Compound & Space group & Method & Result \\
\hline
SrCaF5 & P4/mmm & DFT-r2SCAN & closest Ca–F contact distance 2.37 Å; nearest-neighbour F–F distance 2.57 Å; closest Sr–F contact distance 2.57 Å \\
HfNbInC (hafnium niobium indium carbide) & P$\bar{3}$m1, No. 164 & DFT-r2SCAN & closest Nb–C contact distance 2.21 Å; closest Hf–C contact distance 2.25 Å; closest Nb–In contact distance 3.05 Å \\
C$_{2}$H$_{6}$P$_{2}$S$_{6}$ & P2$_{1}$/c, No. 14 & r2SCAN+rVV10 & closest C–H contact distance 1.09 Å; closest C–S contact distance 1.81 Å; closest P–S contact distance 1.94 Å \\
Y6CoS4 & Cmcm & DFT-r2SCAN & closest Y–S contact distance 2.72 Å; closest Y–Co contact distance 2.83 Å \\
Pu-Pd compound PuPd$_{5}$ & Cmmm, No. 65 & DFT-r2SCAN & nearest-neighbour Pd–Pd distance 2.81 Å; closest Pu–Pd contact distance 2.86 Å \\
K$_{2}$PdH$_{4}$ (potassium palladium hydride) & I4/mmm, No. 139 & DFT-r2SCAN & closest Pd–H contact distance 1.65 Å; closest K–H contact distance 2.84 Å \\
B₄CuLi₆O₁₀ & P1 & r2SCAN+U & closest B–O contact distance 1.34 Å; closest Li–O contact distance 1.85 Å; closest Cu–O contact distance 1.89 Å \\
FeCoRuGe & F-43m & DFT-r2SCAN & closest Co–Ge contact distance 2.53 Å; closest Fe–Co contact distance 2.53 Å; closest Fe–Ru contact distance 2.53 Å \\